DFT results

With PBEsol ΔSCF on r²SCAN+rVV10 geometries, we obtain for a C atom (in CH5AlN; bonded to 3 H and Al) of the adsorbed product of the step O-AlMe2* + NH3 → O-AlMe(NH2)* + CH4 (earlier: AlMe3 monomer binds at O-H and loses Me as CH4) on α-cristobalite SiO2(101) with 4.9 single silanols per nm² (coverage 0.61 per nm²) (remark: not checked against measurements; the product may have lower forms) a C 1s BE shift from the vapor-phase AlMe3 value for C with bonds to 3 H and Al of -0.41 eV.